Calculated properties

Ba3Al10TiO20 (space group C2/m) by DFT (r2SCAN) -> ratio of bulk to shear moduli (K/G) 1.88, speed of sound (longitudinal) 7.43 km s⁻¹, transverse sound velocity 4.15 km s⁻¹, vm 4.62 km s⁻¹, Debye characteristic temperature 594 K, κL,min 1.6 W/m-K
Na2YOsO6 (space group P21/c) by DFT (r2SCAN) -> main component Vzz of the EFG tensor at Na -0.65 ×10²¹ V/m², Na-site field-gradient asymmetry parameter 0.20, abs(CQ) for Na 1.64 MHz, frequency of the uppermost Na NQR line 0.823 MHz, main component Vzz of the EFG tensor at Y 2.11 ×10²¹ V/m², Y-site field-gradient asymmetry parameter 0.42
AuCr3O8 (space group C2/m) by hybrid DFT (HSE06) -> theoretical min. direct gap 2.27 eV, theoretical band gap including spin-orbit coupling 2.11 eV
PuO2(SeO3) (space group P21/m) by r²SCAN+rVV10 -> E_above_hull 0.0 meV per atom, cohesive energy per atom 4.91 eV/atom, calculated density 6.53 g/cm³, ΔHf (incl. SOC) -1.997 eV/atom
UAl3 (space group Pm-3m) by DFT (r2SCAN) -> magnetic moment 0.00 μB per atom
PbVI4 (space group C2/m) by r²SCAN+U+rVV10 -> site-projected magnetic moment of V 2.72 Bohr magnetons
Rb4GeBr6 (space group R-3c) by r²SCAN+rVV10 -> m* of holes parallel to the (001) plane 4.8 m_e, hole effective mass along c 4.5 m_e
U5Re3C8 (space group P4/mbm) by DFT (r2SCAN) -> mean energy of the filled carbon 2p states measured from the Fermi level -3.53 eV
Nb2PdS6 (space group C2/m) by r²SCAN+rVV10 -> elastic stiffness constant C44 26.9 GPa, elastic stiffness constant C55 18.5 GPa, elastic stiffness constant C66 11.0 GPa, elastic stiffness constant C15 4.8 GPa, elastic stiffness constant C25 2.8 GPa, elastic stiffness constant C35 18.4 GPa
olivine-type CaYbInS4 by r²SCAN+rVV10 -> hole effective mass along the b axis 1.1 m_e, hole effective mass along c 1.3 m_e, effective hole mass parallel to a 2.8 m_e
AuSb (space group P63/mmc) by DFT (r2SCAN) -> σ_abs/V for a small spherical nanoparticle in water at λ = 400–700 nm 17 μm²/μm³, σ_abs/V for a small spherical nanoparticle in water at λ = 700–1350 nm 3.3 μm²/μm³
Hf4MnRu3 (space group Pmmm) by DFT (r2SCAN) -> magnetic moment 0.01 μB per atom
RbHgF (space group P4/nmm) by hybrid DFT (HSE06) -> theoretical bandgap 1.52 eV
K2Ce2VS6 (space group C2/m) by r²SCAN+rVV10 -> average Bader charge of K 0.82 e, average Bader charge of Ce 1.94 e, average Bader charge of V 1.47 e, average Bader charge of S -1.17 e
K3NpTi2O8 (space group P-3m1) by r²SCAN+U -> main component Vzz of the EFG tensor at Ti -5.55 ×10²¹ V/m², Ti-site field-gradient asymmetry parameter 0.00, abs(CQ) for Ti 33.1 MHz, frequency of the uppermost Ti NQR line 7.10 MHz
Rb3BiNp2O9 (space group P-3m1) by DFT (r2SCAN) -> m* of holes parallel to the (001) plane 2.2 m_e, hole effective mass along c 1.4 m_e
YNi4Zn (space group P-6m2) by DFT (r2SCAN) -> magnetic moment 0.04 μB per atom
HfZrNi (space group Fddd) by DFT (r2SCAN) -> hyperbolic spectral bandwidth Δ(ħω) 0.00 eV, interband ε2 averaged over 800–2500 nm 59
CaPt4Sn2 (space group P42/mnm) by DFT (r2SCAN) -> free-carrier plasma energy without interband screening 3.90 eV, minimum Drude plasma frequency over polarization directions 3.09 eV, energy of the lowest-lying plasmon 12.65 eV, −ε′/ε″ (633 nm) 0.21, solar absorptivity of the opaque material 42 %, VLT (10 nm film) 26 %
Ni15Ti4O24 (space group P-3m1) by r²SCAN+U -> NV (300 K) 1.2e+20 cm^-3, VB1–VB2 splitting in the spin channel of the VBM 0.00 eV, ΔE to VB top of opposite spin 0.27 eV
Ti4SiP (space group P4/mcc) by DFT (r2SCAN) -> free-carrier plasma energy without interband screening 3.13 eV, minimum Drude plasma frequency over polarization directions 2.13 eV, energy of the lowest-lying plasmon 18.88 eV, solar absorptivity of the opaque material 43 %, VLT (10 nm film) 23 %, hyperbolic spectral bandwidth Δ(ħω) 0.00 eV
Rb4BeO3 (space group P-1) by DFT (r2SCAN) -> ratio of bulk to shear moduli (K/G) 2.38, speed of sound (longitudinal) 3.48 km s⁻¹, transverse sound velocity 1.81 km s⁻¹, vm 2.02 km s⁻¹, Debye characteristic temperature 221 K, κL,min 0.53 W/m-K
C12H19BiN2O4S (space group Pc) by r²SCAN+rVV10 -> average electron effective mass 6.30 m_e
ScAl2B28 (space group P1) by DFT (r2SCAN) -> formation enthalpy -0.16 eV/atom